Calculated properties

With r²SCAN, we obtain for Ag2HgSiS4 in I-42m a formation enthalpy of -0.41 eV/atom.
With r2SCAN+U, we obtain for FeP3O11 in C2/c a formation enthalpy of -1.87 eV/atom.